transition-state theory on HSE06-D3(BJ)//r2SCAN+rVV10 gives the reaction O-Si(SiCl3)(OH)2* + H2O → O-Si(OH)3* + SiHCl3 (co-reactant's ligand exchange; following O-H* + Si2Cl6 → O-Si(SiCl3)Cl2* + HCl and then O-Si(SiCl3)Cl2* + H2O → O-Si(SiCl3)Cl(OH)* + HCl and then O-Si(SiCl3)Cl(OH)* + H2O → O-Si(SiCl3)(OH)2* + HCl; the grafted Si is bonded to one O of the surface; SiCl3 = trichlorosilyl) on OH-terminated α-cristobalite SiO2(101) with 4.9 OH nm⁻² as single silanols (computational cell spanning 1.63 nm^2) (remark: r2SCAN+rVV10 missed its lab check on barriers; a higher saddle may lie on the way) a log10 of the rate constant of crossing the barrier in s⁻¹ (from the adsorbed state, 300 °C) of 1.5 and a log10 of the rate constant of crossing the barrier in s⁻¹ (from the adsorbed state, 400 °C) of 2.9. transition-state theory on r2SCAN+rVV10 predicts that the etch step (*N)2(*NH)Si(OCH3) + HCl(g) → (*N)2(*NH)SiCl + CH3OH(g) (HCl replacing OCH3) on β-phase Si3N4 (0001) surface functionalized with NH2 at 6.0 groups/nm² and NH at 6.0 groups/nm² (lateral cell size: 1.50 nm²) (remark: this method missed its lab check on barriers; a higher saddle may lie on the way; a proton is already shared or passed in the adsorbed state; the saddle may be that of another motion) has a log10 of the rate constant of crossing the barrier in s⁻¹ (from the adsorbed state, 25 °C) of -25.8, a log10 of the rate constant of crossing the barrier in s⁻¹ (from the adsorbed state, 250 °C) of -8.9 and a log10 of the rate constant of crossing the barrier in s⁻¹ (from the adsorbed state, 600 °C) of 0.2. transition-state theory on RPBE//r2SCAN+rVV10 predicts that the etch step (*Si)2(*SiF)SiF → the surface without it + SiF2(g) (SiF2 leaving, with its neighbour's F; doped with P; P in place of a subsurface Si, two bonds from the site) on Si(100)(2×1) with two F atoms per dimer (one on each Si) (lateral cell size: 1.18 nm²) (remark: r2SCAN+rVV10 missed its lab check on barriers; a state is metallic, and so sensitive to the k-mesh; for the first to leave a perfect terrace; for very heavy doping, and the dopant's effect is uncertain by about 0.1 eV; the saddle may be that of another motion) has a log10 of the rate constant of crossing the barrier in s⁻¹ (25 °C) of -39.3, a log10 of the rate constant of crossing the barrier in s⁻¹ (250 °C) of -15.5 and a log10 of the rate constant of crossing the barrier in s⁻¹ (600 °C) of -2.8. transition-state theory on HSE06-D3(BJ)//r2SCAN+rVV10 gives the reaction BCl* → B* + Cl* (decomposition of an adsorbed fragment; the group's Cl moves to a surface Ge atom that is bonded to its site) bridging neighbouring atoms of two dimers in one row (Ge and Ge) on otherwise clean Ge(001)-(2×1) surface (2.56 nm² simulation cell) (remark: r2SCAN+rVV10 missed its lab check on barriers; the reference surface relaxed to a lower form; the surface rearranged as it relaxed) a log10 of the rate constant of crossing the barrier in s⁻¹ (300 °C) of -1.2, a log10 of the rate constant of crossing the barrier in s⁻¹ (400 °C) of 0.9 and a log10 of the rate constant of crossing the barrier in s⁻¹ (500 °C) of 2.4.